Relaxed structures from a DFT study of Co(CO)3(NO) adsorbed on Al/Co-terminated CoAl(110) precovered with 2.2 CH3CH(CH2)CH3 per nm²

They can include metastable forms and reference structures, such as a clean host or a free molecule. Learned potentials proposed many of the starting structures, and made any amorphous part.

A slab (Al32C11Co33H18NO4), relaxed in rev-vdW-DF2 with the first 32 atoms held:
99
Lattice="9.8332 0 0 -3.2777 9.2708 0 0 0 25" pbc="T T F"
Al 0 0 6
Co 2.458 0 6
Al 4.917 0 6
Co 7.375 0 6
Co -0.819 2.318 6
Al 1.639 2.318 6
Co 4.097 2.318 6
Al 6.555 2.318 6
Al -1.639 4.635 6
Co 0.819 4.635 6
Al 3.278 4.635 6
Co 5.736 4.635 6
Co -2.458 6.953 6
Al 0 6.953 6
Co 2.458 6.953 6
Al 4.917 6.953 6
Co 0.819 1.159 8.007
Al 3.278 1.159 8.007
Co 5.736 1.159 8.007
Al 8.194 1.159 8.007
Al 0 3.477 8.007
Co 2.458 3.477 8.007
Al 4.917 3.477 8.007
Co 7.375 3.477 8.007
Co -0.819 5.794 8.007
Al 1.639 5.794 8.007
Co 4.097 5.794 8.007
Al 6.555 5.794 8.007
Al -1.639 8.112 8.007
Co 0.819 8.112 8.007
Al 3.278 8.112 8.007
Co 5.736 8.112 8.007
Co 2.464 0.008 10.038
Co 7.383 0 9.995
Al 9.828 0.006 10.008
Co -0.817 2.33 10.018
Al 1.65 2.326 9.995
Co 4.083 2.303 10.033
Al 6.571 2.325 9.984
Co 0.813 4.608 10.028
Al 3.278 4.614 10.037
Co 5.744 4.64 10.023
Al -0.002 6.944 9.961
Co 2.473 6.932 9.995
Al 4.925 6.947 9.99
Co 7.37 6.964 10.036
Al 1.659 9.25 10.018
Al -1.637 4.647 10.061
Co 0.828 1.302 11.955
Co 5.918 1.284 11.999
Co 7.328 3.401 12.026
Al 4.893 3.482 12.001
Al 1.753 5.693 12.03
Co 4.138 5.848 11.98
Co -0.671 5.891 11.988
Co 0.821 7.895 11.956
Co 5.637 8.058 11.985
Al 3.193 8.174 12.006
Al 3.589 0.983 12.092
Al 8.287 1.113 12.065
Al 6.628 5.757 12.136
Al -1.805 8.25 12.071
Al -0.107 3.549 12.156
Co 2.507 3.374 12.289
N 2.166 1.487 13.116
O -0.617 7.469 13.122
C 5.39 6.648 13.625
C 6.157 2.458 13.689
H 7.046 3.256 13.704
H 4.275 6.333 13.678
H 5.289 7.814 13.681
H 5.317 3.099 14.063
C 2.753 3.804 14.068
Co 1.208 2.579 14.208
H 2.043 9.091 14.542
H 7.453 1.089 14.77
H -1.82 6.473 14.78
C 6.503 1.626 14.966
C 0.172 3.786 14.964
O 3.344 4.314 14.958
C 5.846 6.346 15.088
H 5.865 5.249 15.208
H -2.597 8.005 15.231
C 5.413 0.606 15.305
H 4.432 1.104 15.385
C 7.224 6.914 15.398
O -0.365 4.596 15.592
C 1.473 1.69 15.705
H 3.798 6.568 15.865
H 7.43 3.353 15.963
H 4.819 8.03 16.002
C 4.817 6.928 16.068
C 6.703 2.558 16.169
H 5.625 0.131 16.274
H 5.746 3.032 16.444
H -2.352 6.737 16.453
O 1.626 1.113 16.692
H 7.057 1.99 17.043
H 5.075 6.657 17.103

A slab (Al32C11Co33H18NO4), relaxed in rev-vdW-DF2 with the first 32 atoms held:
99
Lattice="9.8332 0 0 -3.2777 9.2708 0 0 0 25" pbc="T T F"
Al 0 0 6
Co 2.458 0 6
Al 4.917 0 6
Co 7.375 0 6
Co -0.819 2.318 6
Al 1.639 2.318 6
Co 4.097 2.318 6
Al 6.555 2.318 6
Al -1.639 4.635 6
Co 0.819 4.635 6
Al 3.278 4.635 6
Co 5.736 4.635 6
Co -2.458 6.953 6
Al 0 6.953 6
Co 2.458 6.953 6
Al 4.917 6.953 6
Co 0.819 1.159 8.007
Al 3.278 1.159 8.007
Co 5.736 1.159 8.007
Al 8.194 1.159 8.007
Al 0 3.477 8.007
Co 2.458 3.477 8.007
Al 4.917 3.477 8.007
Co 7.375 3.477 8.007
Co -0.819 5.794 8.007
Al 1.639 5.794 8.007
Co 4.097 5.794 8.007
Al 6.555 5.794 8.007
Al -1.639 8.112 8.007
Co 0.819 8.112 8.007
Al 3.278 8.112 8.007
Co 5.736 8.112 8.007
Co 2.452 0.007 9.982
Al 4.917 0.001 9.988
Al 1.64 2.314 10
Co 4.091 2.324 10.017
Al 6.548 2.313 9.995
Co 9.006 2.317 9.998
Al -1.64 4.638 9.995
Co 0.828 4.649 10.045
Co 5.725 4.625 10.036
Co 2.464 6.945 10.018
Co -2.449 6.951 10.009
Al 0.008 6.96 9.994
Al 4.916 6.958 10
Co 4.101 9.266 9.985
Al 9.831 0 10.05
Al 3.278 4.634 10.067
Co 5.744 1.154 11.89
Co 0.811 8.121 11.884
Co 0.861 1.246 12.017
Co 2.371 3.386 12.012
Co 7.345 3.398 12.012
Al -0.075 3.481 12.005
Al 6.621 5.769 12.025
Co -0.792 5.909 12.036
Co 4.192 5.877 12.009
Co 5.692 8.024 12.018
Al -1.685 8.185 12.049
Al 3.305 1.111 12.095
Al 8.227 1.107 12.056
Al 3.249 8.16 12.087
Al 4.826 3.494 12.178
Al 1.75 5.771 12.177
C 6.636 3.639 13.648
N -0.157 5.588 13.616
C 2.026 2.015 13.698
C 4.493 7.244 13.691
H 2.09 3.164 13.797
H 4.453 6.092 13.785
H 0.977 1.819 14.028
O 1.057 5.707 14.046
H 5.533 7.463 14.033
O 5.514 3.426 14.151
Co 8.183 4.621 14.161
H 3.985 1.271 14.42
H 2.512 7.97 14.375
H -0.808 8.574 14.544
H 7.322 0.654 14.569
C 2.953 1.429 14.812
C 3.534 7.803 14.794
C 2.443 0.083 15.326
C -0.969 3.421 15.264
C 7.364 5.739 15.267
C 4.03 9.139 15.344
H 3.032 5.808 15.541
H 3.441 3.405 15.612
H 1.405 0.168 15.688
H 5.05 9.042 15.75
C 3.384 6.776 15.923
C 3.067 2.434 15.966
O -0.623 2.661 16.065
O 6.947 6.426 16.098
H 6.649 0.221 16.153
H -0.209 8.998 16.159
H 2.083 2.586 16.436
H 4.349 6.625 16.43
H 3.766 2.064 16.732
H 2.652 7.128 16.668

A slab (Al32C11Co33H18NO4), relaxed in rev-vdW-DF2 with the first 32 atoms held:
99
Lattice="9.8332 0 0 -3.2777 9.2708 0 0 0 25" pbc="T T F"
Al 0 0 6
Co 2.458 0 6
Al 4.917 0 6
Co 7.375 0 6
Co -0.819 2.318 6
Al 1.639 2.318 6
Co 4.097 2.318 6
Al 6.555 2.318 6
Al -1.639 4.635 6
Co 0.819 4.635 6
Al 3.278 4.635 6
Co 5.736 4.635 6
Co -2.458 6.953 6
Al 0 6.953 6
Co 2.458 6.953 6
Al 4.917 6.953 6
Co 0.819 1.159 8.007
Al 3.278 1.159 8.007
Co 5.736 1.159 8.007
Al 8.194 1.159 8.007
Al 0 3.477 8.007
Co 2.458 3.477 8.007
Al 4.917 3.477 8.007
Co 7.375 3.477 8.007
Co -0.819 5.794 8.007
Al 1.639 5.794 8.007
Co 4.097 5.794 8.007
Al 6.555 5.794 8.007
Al -1.639 8.112 8.007
Co 0.819 8.112 8.007
Al 3.278 8.112 8.007
Co 5.736 8.112 8.007
Co 2.449 0.012 10.01
Al 4.912 0.007 9.98
Al 1.651 2.321 10.039
Co 4.071 2.335 10.045
Al 6.537 2.312 9.999
Co 9.001 2.289 9.987
Al -1.63 4.63 10.003
Co 0.83 4.647 10.014
Co 5.731 4.625 10.027
Co -2.438 6.949 10.004
Al 0.01 6.96 9.997
Co 2.477 6.959 9.994
Al 4.93 6.96 9.991
Co 4.101 9.264 9.982
Al 6.556 9.254 10.045
Al 3.279 4.641 10.072
Co 5.728 1.136 11.886
Co 0.835 8.141 11.892
Co 0.842 1.151 12.034
Al -0.075 3.31 11.953
Co 7.335 3.416 12.013
Co -0.762 5.772 11.994
Al 6.659 5.77 12.024
Co 4.24 5.868 11.971
Co 5.719 8.02 12.006
Al 3.308 1.137 12.136
Al 8.184 1.095 12.067
Co 2.481 3.479 12.093
Al 1.72 5.912 12.073
Al -1.625 8.083 12.061
Al 3.268 8.155 12.1
Al 4.888 3.478 12.209
N 0.117 4.647 13.195
O 1.603 4.779 13.503
H 0.854 1.413 13.741
C 6.673 3.763 13.686
C 4.492 7.22 13.669
C 1.994 1.688 13.779
H 4.471 6.073 13.766
H 5.534 7.46 13.994
Co -1.581 4.652 14.117
H 1.964 2.712 14.191
O 5.564 3.593 14.215
H 2.549 8.05 14.365
H -0.643 9 14.513
H 4.701 1.117 14.598
H 7.575 0.56 14.705
C 3.546 7.772 14.788
C 2.558 0.766 14.904
C 7.682 6.065 14.989
C 3.938 1.196 15.391
H 2.811 5.798 15.37
C 4.138 9.02 15.437
C -1.213 3.639 15.508
H 3.928 2.241 15.737
O 7.327 6.917 15.693
H 0.565 0.454 15.755
C 3.284 6.678 15.83
H 5.108 8.784 15.902
C 1.569 0.762 16.076
H 6.747 0.139 16.218
H 4.254 0.557 16.231
H 4.232 6.364 16.298
H 1.494 1.77 16.515
O -1.03 3.014 16.461
H 2.616 7.053 16.621
H 1.902 0.066 16.861

A slab (Al32C11Co33H18NO4), relaxed in rev-vdW-DF2 with the first 32 atoms held:
99
Lattice="9.8332 0 0 -3.2777 9.2708 0 0 0 25" pbc="T T F"
Al 0 0 6
Co 2.458 0 6
Al 4.917 0 6
Co 7.375 0 6
Co -0.819 2.318 6
Al 1.639 2.318 6
Co 4.097 2.318 6
Al 6.555 2.318 6
Al -1.639 4.635 6
Co 0.819 4.635 6
Al 3.278 4.635 6
Co 5.736 4.635 6
Co -2.458 6.953 6
Al 0 6.953 6
Co 2.458 6.953 6
Al 4.917 6.953 6
Co 0.819 1.159 8.007
Al 3.278 1.159 8.007
Co 5.736 1.159 8.007
Al 8.194 1.159 8.007
Al 0 3.477 8.007
Co 2.458 3.477 8.007
Al 4.917 3.477 8.007
Co 7.375 3.477 8.007
Co -0.819 5.794 8.007
Al 1.639 5.794 8.007
Co 4.097 5.794 8.007
Al 6.555 5.794 8.007
Al -1.639 8.112 8.007
Co 0.819 8.112 8.007
Al 3.278 8.112 8.007
Co 5.736 8.112 8.007
Al 0.014 0.01 10.014
Co 2.477 0 10.016
Al 4.933 0.001 10.04
Co 7.379 0.016 10.001
Co -0.815 2.323 10.013
Al 1.629 2.293 9.979
Co 4.099 2.333 10.01
Al 6.553 2.333 10.008
Co 0.816 4.622 9.989
Al 3.277 4.641 9.994
Co 5.729 4.642 10.021
Al -0.009 6.945 10.005
Co 7.353 6.938 10.033
Co 2.444 6.951 10.002
Al 4.899 6.955 9.983
Al 8.169 4.644 10.083
Co 2.4 3.37 11.915
Co 4.004 5.857 11.9
Co 5.686 8.12 11.924
Al 3.414 1.097 12.049
Co 5.849 1.267 12.023
Co 7.409 3.308 12.026
Co -0.696 5.863 12.036
Co 0.788 8.028 12.029
Al -1.62 8.195 12.034
Al 3.247 8.164 12.043
Al 8.322 1.092 12.089
Co 0.95 1.283 12.096
Al -0.054 3.528 12.058
Al 1.673 5.723 12.072
Al 4.86 3.456 12.178
Al 6.639 5.707 12.311
O 5.174 4.992 13.093
N 6.841 7.378 13.148
C 1.832 2.499 13.415
C 0.413 6.651 13.681
C 6.247 2.311 13.768
H 7.077 3.138 13.775
H 0.501 7.793 13.817
H -0.647 6.463 13.986
Co 6.601 8.909 14.076
H 6.791 1.464 14.212
H 2.075 5.292 14.272
H 4.339 3.243 14.457
O 1.872 2.485 14.61
C 1.334 5.979 14.752
H 4.27 0.763 14.854
C 9.238 1.047 14.887
C 5.226 2.729 14.879
H 2.769 7.629 14.852
H -0.124 4.392 15.122
H 6.182 4.622 15.396
C -2.108 8.653 15.387
C 2.151 7.012 15.527
C 4.716 1.468 15.574
O 8.853 1.894 15.582
C 0.479 5.121 15.684
C 5.856 3.694 15.888
H 5.547 0.947 16.08
H 1.487 7.686 16.091
H 2.828 6.513 16.235
H 3.95 1.716 16.322
H -0.209 5.763 16.259
O -1.354 8.535 16.254
H 6.724 3.229 16.38
H 1.108 4.558 16.389
H 5.124 3.963 16.665

A slab (Al32C11Co33H18NO4), relaxed in rev-vdW-DF2 with the first 32 atoms held:
99
Lattice="9.8332 0 0 -3.2777 9.2708 0 0 0 30" pbc="T T F"
Al 0 0 6
Co 2.458 0 6
Al 4.917 0 6
Co 7.375 0 6
Co -0.819 2.318 6
Al 1.639 2.318 6
Co 4.097 2.318 6
Al 6.555 2.318 6
Al -1.639 4.635 6
Co 0.819 4.635 6
Al 3.278 4.635 6
Co 5.736 4.635 6
Co -2.458 6.953 6
Al 0 6.953 6
Co 2.458 6.953 6
Al 4.917 6.953 6
Co 0.819 1.159 8.007
Al 3.278 1.159 8.007
Co 5.736 1.159 8.007
Al 8.194 1.159 8.007
Al 0 3.477 8.007
Co 2.458 3.477 8.007
Al 4.917 3.477 8.007
Co 7.375 3.477 8.007
Co -0.819 5.794 8.007
Al 1.639 5.794 8.007
Co 4.097 5.794 8.007
Al 6.555 5.794 8.007
Al -1.639 8.112 8.007
Co 0.819 8.112 8.007
Al 3.278 8.112 8.007
Co 5.736 8.112 8.007
Co 2.459 0.002 9.999
Al 4.896 0.003 10.04
Co 7.375 0.002 9.999
Al 9.813 0.004 10.04
Co -0.821 2.319 9.994
Al 1.637 2.321 10.001
Co 4.095 2.319 9.994
Al 6.553 2.321 10.001
Al -1.626 4.636 10.041
Co 0.824 4.645 10.003
Al 3.291 4.637 10.04
Co 5.741 4.644 10.002
Co 2.453 6.942 10.005
Co 7.369 6.942 10.006
Al -0.005 6.956 10.013
Al 4.911 6.955 10.012
Co 0.827 1.218 11.947
Co 5.743 1.218 11.947
Co 7.337 3.449 11.936
Co 2.421 3.451 11.937
Co -0.803 5.891 12.02
Co 4.114 5.891 12.018
Co 0.715 8.055 12.035
Co 5.631 8.057 12.034
Al -1.752 8.184 12.021
Al 3.165 8.184 12.022
Al 3.288 1.157 12.136
Al 8.205 1.156 12.136
Al -0.037 3.504 12.109
Al 4.88 3.504 12.107
Al 1.673 5.77 12.099
Al 6.588 5.766 12.099
C 0.388 6.669 13.682
C 5.309 6.66 13.677
H -0.675 6.279 13.833
H 4.243 6.296 13.847
H 0.265 7.764 13.925
H 5.212 7.765 13.901
H 2.097 5.423 14.383
H 7.05 5.458 14.377
C 1.276 6.046 14.81
C 6.197 6.037 14.805
H 4.961 4.248 15.017
H 2.534 7.828 14.99
H -0.029 4.316 15.097
H -2.437 7.85 15.062
C 5.394 5.044 15.645
C 1.932 7.159 15.628
C 0.454 5.107 15.694
C 6.798 7.149 15.666
H 1.162 7.779 16.118
H 4.569 5.553 16.168
H -0.337 5.667 16.221
H 5.997 7.731 16.152
H 1.095 4.619 16.444
H 6.036 4.564 16.4
H 2.587 6.742 16.408
H 7.444 6.733 16.455
O -0.416 8.177 18.709
O 3.002 5.162 18.953
C -0.014 7.341 19.388
C 2.067 5.497 19.533
O -1.303 3.876 19.899
C -0.549 4.718 20.103
Co 0.622 6.038 20.448
N 0.897 6.427 22.03
O 1.116 6.699 23.138

A slab (Al32C11Co33H18NO4), relaxed in rev-vdW-DF2 with the first 32 atoms held:
99
Lattice="9.8332 0 0 -3.2777 9.2708 0 0 0 30" pbc="T T F"
Al 0 0 6
Co 2.458 0 6
Al 4.917 0 6
Co 7.375 0 6
Co -0.819 2.318 6
Al 1.639 2.318 6
Co 4.097 2.318 6
Al 6.555 2.318 6
Al -1.639 4.635 6
Co 0.819 4.635 6
Al 3.278 4.635 6
Co 5.736 4.635 6
Co -2.458 6.953 6
Al 0 6.953 6
Co 2.458 6.953 6
Al 4.917 6.953 6
Co 0.819 1.159 8.007
Al 3.278 1.159 8.007
Co 5.736 1.159 8.007
Al 8.194 1.159 8.007
Al 0 3.477 8.007
Co 2.458 3.477 8.007
Al 4.917 3.477 8.007
Co 7.375 3.477 8.007
Co -0.819 5.794 8.007
Al 1.639 5.794 8.007
Co 4.097 5.794 8.007
Al 6.555 5.794 8.007
Al -1.639 8.112 8.007
Co 0.819 8.112 8.007
Al 3.278 8.112 8.007
Co 5.736 8.112 8.007
Co 2.44 0.003 10
Al 4.916 0 10.011
Co -0.806 2.314 9.999
Al 1.64 2.317 10.024
Co 4.087 2.334 9.999
Al 6.556 2.319 9.988
Al -1.639 4.635 10.004
Co 0.827 4.624 10
Co 5.728 4.647 9.999
Co 2.467 6.937 10
Al -0.001 6.952 9.989
Al 4.915 6.954 10.024
Co 7.361 6.957 9.999
Co 4.115 9.267 10
Al 0 0 10.081
Al 3.277 4.635 10.081
Co 5.77 1.208 11.928
Co 7.351 3.443 11.902
Co -0.797 5.826 11.903
Co 0.785 8.063 11.928
Al 3.373 1.092 12.047
Al 3.182 8.179 12.047
Co 0.9 1.225 12.055
Al 8.215 1.152 12.104
Co 2.423 3.379 12.056
Al -0.053 3.513 12.094
Al 4.903 3.494 12.103
Al 1.652 5.777 12.105
Al 6.607 5.756 12.093
Co 4.132 5.892 12.055
Co 5.655 8.046 12.056
Al -1.66 8.118 12.105
C 1.217 2.613 13.703
C 5.334 6.652 13.702
H 1.271 1.501 13.923
H 2.281 2.95 13.918
H 4.268 6.329 13.92
H 5.294 7.766 13.919
H -0.535 3.851 14.294
H 7.087 5.415 14.294
C 0.287 3.263 14.777
C 6.257 5.992 14.776
H 8.859 1.493 14.984
H 5.019 4.206 14.983
H 1.533 5.04 15.024
H -2.319 7.76 15.026
C -0.4 2.188 15.619
C 1.064 4.256 15.641
C 5.475 4.984 15.617
C 6.931 7.056 15.642
H 0.345 1.601 16.18
H 1.861 3.74 16.202
H 4.667 5.487 16.173
H 6.176 7.636 16.199
H 8.736 2.642 16.34
H 6.136 4.483 16.341
H 0.395 4.75 16.363
H -2.215 6.591 16.365
O 0.381 7.565 18.426
C -0.326 6.868 19.003
O 5.663 6.125 19.213
O -0.335 3.12 19.323
N 6.78 5.984 19.499
C -0.76 4.164 19.551
Co -1.459 5.784 19.879
C -1.011 6.051 21.598
O -0.75 6.231 22.702
